Simulation summary

When YCu$_{4}$Zn$_{8}$ (space group I4/mmm) is calculated with r2SCAN meta-GGA, the ħω_p (intraband, unscreened) is 5.07 eV, the unscreened plasma energy (minimum over polarisation directions) is 4.92 eV, the energy of the lowest-lying plasmon is 12.98 eV, the localized surface plasmon resonance quality factor −ε$_{1}$/ε$_{2}$ at 633 nm is 0.86, the solar absorptance α$_{s}$ (opaque) is 28 % and the daylight transmission at 10 nm thickness is 30 %.
When Ti6PdN (space group P-1) is calculated with r2SCAN meta-GGA, the ħω_p (intraband, unscreened) is 2.34 eV, the unscreened plasma energy (minimum over polarisation directions) is 1.95 eV, the energy of the lowest-lying plasmon is 15.88 eV, the localized surface plasmon resonance quality factor −ε$_{1}$/ε$_{2}$ at 633 nm is 0.07, the solar absorptance α$_{s}$ (opaque) is 41 % and the daylight transmission at 10 nm thickness is 22 %.